Simulation summary

HSE06 hybrid DFT run on Al₂O₃ (aluminum(III) oxide) [Cm] finished: E_form = -3.1 eV per atom [measured: Al2O3 (phase not stated): formation enthalpy -1676 kJ/mol (298.15 K)]
vdW-DF-cx run on 1T-stannic sulfide finished: E_form = -0.4 eV per atom [measured: formation enthalpy -153.6 kJ/mol (hexagonal, 298.15 K)]
r2SCAN meta-GGA run on PbPt3O7 [R-3] finished: E_form = -0.7 eV per atom
r2SCAN meta-GGA run on ScW₂B₆ [R3̄m] finished: E_form = -0.5 eV per atom
HSE06+D3 run on BaGeAs₂ [C2/c] finished: E_form = -0.7 eV per atom
r²SCAN+rVV10 run on AgMgBeAlTe₄ [I4̄] finished: E_form = -0.6 eV per atom
r2SCAN meta-GGA run on Pb₂Sb₂O₇ (lead pyroantimonate) [Ima2] finished: E_form = -1.5 eV per atom
r²SCAN+rVV10 run on βII-trilithium vanadate finished: E_form = -2.6 eV per atom
rev-vdW-DF2 run on TlF [P-3m1] finished: E_form = -1.7 eV per atom [measured: TlF (Pbcm): formation enthalpy -77.1 kcal/mol]
r²SCAN+rVV10 run on Y₄Sb₃Te₅ [Pmm2] finished: E_form = -1.3 eV per atom
HSE06+D3 run on LiGeN [R3m] finished: E_form = -0.4 eV per atom
r²SCAN+U run on Na₂MnGeF₆ [R3] finished: E_form = -2.7 eV per atom
r²SCAN+rVV10 run on TaC (tantalum(IV) carbide) [P6₃/mmc] finished: E_form = -0.7 eV per atom [measured: TaC (NaCl-type, Fm-3m): formation enthalpy -140 kJ/mol]
r2SCAN meta-GGA run on monoclinic palladium diselenide finished: E_form = -0.3 eV per atom
r2SCAN meta-GGA run on Sc₃Si₅ [P6̄2m] finished: E_form = -0.6 eV per atom [measured: Sc3Si5 (AlB2 type, P6/mmm): formation enthalpy -569 kJ/mol (298 K)]
r2SCAN meta-GGA run on Sc3N2Se [P63/mmc] finished: E_form = -2.0 eV per atom
r2SCAN meta-GGA run on Li₂SmScFe₂H₁₂ [I4̄2d] finished: E_form = -0.5 eV per atom
DFT (PBEsol) run on Ba₄SrRh₂Pd₂Ge₄H₅F [Imm2] finished: E_form = -0.9 eV per atom
DFT (PBEsol) run on Li4PdPt [P6/mmm] finished: E_form = -0.4 eV per atom
r2SCAN meta-GGA run on half-Heusler LuAuSn finished: E_form = -0.9 eV per atom
r2SCAN meta-GGA run on Sc₇HfIr₁₆Al₈ [Fm3̄m] finished: E_form = -1.1 eV per atom
r2SCAN meta-GGA run on Fe₂GeS₄ (iron thiogermanate) [Pnma] finished: E_form = -0.5 eV per atom
HSE06 hybrid DFT run on Al₂Si₂O₇ [Pmn2₁] finished: E_form = -3.0 eV per atom [measured: Al2Si2O7 (metakaolinite): formation enthalpy -3341 kJ/mol (298 K)]
r²SCAN+rVV10 run on RbGa₃S₅ [P2₁/c] finished: E_form = -1.0 eV per atom
r²SCAN+U run on Na6Cu3MnTi2O12 [C2/m] finished: E_form = -2.0 eV per atom
HSE06+D3 run on WTeSe [P63mc] finished: E_form = -0.4 eV per atom
r2SCAN meta-GGA run on NiFe2Al2Te3 [P-3m1] finished: E_form = -0.3 eV per atom
r2SCAN meta-GGA run on Sn₅Sb₆ [R3̄m] finished: E_form = 0.1 eV per atom
r2SCAN meta-GGA run on LaDyO₃ (lanthanum dysprosium oxide) [P3m1] finished: E_form = -3.8 eV per atom
r2SCAN meta-GGA run on Ti₃ON₃ [I4̄3m] finished: E_form = -2.1 eV per atom
r²SCAN+rVV10 run on Mg₂PbAs₂ [Pnma] finished: E_form = -0.5 eV per atom
r2SCAN meta-GGA run on Ge₂IrO₆ [P4₂/mnm] finished: E_form = -1.5 eV per atom